DFT results

crystal, space group, system, functional, remark, result
CdHgCl₄, P4̄m2, -, PBE+D3(BJ), -, formation energy from the elements -0.9 eV per atom
HfTi2Ta3N6, Pmm2, -, DFT-r2SCAN, -, volume 10 Å³ per atom
Hf3Zr2N5, Immm, -, DFT-r2SCAN, doubtful: it includes the strain energy of another functional's geometry, formation energy from the elements -2.0 eV per atom
InGa₂Al₃N₆, Cm, [010]–[100] shear strain: +2.25%, DFT-PBE, -, orientationally averaged effective hole mass (harmonic average) 0.684 m0; E_strained − E_unstrained 1.647 meV per atom; σ_shear 1.980 GPa
Cs2TlBiBr6, Fm-3m, -, DFT-PBE, -, electron band mass 0.25 m0
Ga₂AlN₃, P3̄m1, P = 8 GPa, DFT-PBE, -, electron band mass 0.28 m0
Sr₂TiSnO₆, Pmm2, fixed Ba₂TiSnO₆ cell, DFT-PBE, doubtful, electron band mass 0.40 m0
Ga3Al5As8, P3m1, -, DFT-PBE, -, electron band mass 0.08 m0
GeSe, -, 2D form, DFT-PBE, -, calculated E_gap 1.2 eV
KLaZr₂O₆, P4/mmm, -, DFT-PBE, -, formation energy from the elements -3.2 eV per atom
MnNiB₂P₂, Pm, -2.4% (010) biaxial strain, MACE-MPA-0 (machine-learned potential), -, volume 10 Å³ per atom
Cu₇In₃, C2, fixed Ag₇In₃ cell, DFT-PBE, -, average distance from each atom to its closest neighbor 2.651 Å; ⟨d⟩ from the Cu site to its 12 NNs 3.020 Å